Computed values

WC predicts that RuNi2Si6 [P-3m1] has a D(E) averaged from about 0.2 eV below to about 0.2 eV above EF of 0.255 states/eV per atom. r2SCAN gives Nd2PdO4 [I4/mmm] (remark: doubtful) a D(E) averaged from about 0.2 eV below to about 0.2 eV above EF of 0.242 states/eV per atom and a spin polarisation in the vicinity of the Fermi level of -26.10 %. vdW-DF2 gives Sb2GaP3 [Imm2] (constrained to the In2GaP3 lattice) a D(E) averaged from about 0.2 eV below to about 0.2 eV above EF of 0.456 states/eV per atom. PBE predicts that Pb2Mn2PAs [Pmm2] has a D(E) averaged from about 0.2 eV below to about 0.2 eV above EF of 0.661 states/eV per atom and a maximum atom-resolved spin moment of 2.915 μ_B. PBEsol predicts that CdCrSeTe [R3m] has a D(E) averaged from about 0.2 eV below to about 0.2 eV above EF of 0.501 states/eV per atom, an average vF of 3.068 10⁵ m/s, a spin polarisation in the vicinity of the Fermi level of 100 % and a maximum atom-resolved spin moment of 3.629 μ_B. LDA gives Mg5S4Te [R-3m] a D(E) averaged from about 0.2 eV below to about 0.2 eV above EF of 0.054 states/eV per atom. PBE predicts that Pb3SiO [Pm-3m] (constrained to the Ba3SiO lattice) (remark: doubtful) has a D(E) averaged from about 0.2 eV below to about 0.2 eV above EF of 0.340 states/eV per atom. PBEsol gives Ru3Co [Imm2] (-3% uniaxial strain parallel to [010]) a D(E) averaged from about 0.2 eV below to about 0.2 eV above EF of 0.984 states/eV per atom, an average vF of 4.063 10⁵ m/s, a spin polarisation in the vicinity of the Fermi level of 3.23 %, a maximum atom-resolved spin moment of 0.696 μ_B, a strain energy of 19.77 meV per atom and a stress along the uniaxial loading direction (positive for tension) of -16.77 GPa.